Calculated properties

YTaN2 (R-3m, no. 166)
functional: HSE
density of states within about 0.4 eV of the Fermi energy: 0.275 states/eV per atom

ScZrRuGa(110) surface (P4mm, no. 99), 11.5-Å-thick slab
functional: GGA-PBEsol
E_surf: 1.82 J/m^2

CsK2Br3 (P-3m1, no. 164), Br-site S (next to 6 K), 1 out of 12
functional: vdW-DF-cx
total spin magnetic moment of the cell: 1 μ_B
maximum local spin moment: 0.918 μ_B

Li9Mg2CoO3 (P-3m1, no. 164)
functional: AM05+U
total magnetic moment per atom: 0.09 μB per atom

CuMnO2F2 (Cmmm)
functional: r²SCAN
calculated Eg: 0.00 eV

Sb6Se2Te7 (Cm, no. 8), two-dimensional (2D) nanosheet, 2-layer
functional: SevenNet-0+D3(BJ) (machine-learned potential)
cleavage energy Ecl: 0.43 J/m^2

W2IrPt(110) surface (P4/mmm, no. 123), 7.7-Å-thick slab
functional: r²SCAN
E_surf: 3.23 J/m^2

ScAgSe2(10-10) surface (P-3m1, no. 164), 16.7-Å-thick slab
functional: r²SCAN
IP: 5.62 eV

Ta15W (Pm-3m, no. 221)
functional: GGA-PBEsol
density of states within about 0.4 eV of the Fermi energy: 1.221 states/eV per atom

MgHg3Zn2Te6 (P3m1, no. 156), neutral antisite Te on the Hg sublattice (site 3 of 3), 36 atoms per supercell, pure elements as reference
functional: GGA-PBEsol
formation energy: 1.72 eV

ordered InP0.375As0.125Sb0.5 (Pm, no. 6), neutral vacancy on the In sublattice (site 7 of 8), 32 atoms per supercell, pure elements as reference
functional: OFR2
remark: doubtful: it includes the strain energy of another functional's geometry
formation energy: 3.23 eV

MgV2O4 (I41/amd, no. 141), vanadium-site Fe, 1 out of 8
functional: r²SCAN
remark: doubtful
spin polarisation of the electronic states near the Fermi level: -20.96 %

Mn2AlSi(100) surface (I4/mmm, no. 139), 5.6-Å-thick slab
functional: HSE
total magnetic moment per atom: 1.74 μB per atom

Ti4C3Ge MAX phase
functional: SevenNet-0 (machine-learned potential)
isotropic shear modulus μ (Hill approximation): 95.10 GPa
E_Hill: 243.6 GPa
elastic constant C11: 327.8 GPa
elastic constant C12: 130.7 GPa
elastic constant C13: 117.6 GPa
elastic constant C33: 283.5 GPa

hafnium tritelluride (HfTe3) (P21/m, no. 11), Hf-site Ti, 1 out of 8
functional: r2SCAN+D3(BJ)
density of states within about 0.4 eV of the Fermi energy: 0.292 states/eV per atom

Al4NAsBiSb (Pm, no. 6)
functional: PET-OMAD-S (machine-learned potential)
atomic volume: 23.7 A^3/atom